a-HfO₂ with 6.7 F/nm², reaction MoCl5 → MoCl4* + Cl* at a full inhibitor layer of butanethiol (bound by BuSH + F* → C4H9S* + HF; 4.2 per nm²), in-plane cell area 1.19 nm² by r²SCAN+rVV10 (remark: not checked against measurements; one patch of a glass that a learned potential made; the slab has a lower form) => reaction energy before product desorption, relative to the separated reactants -1.59 eV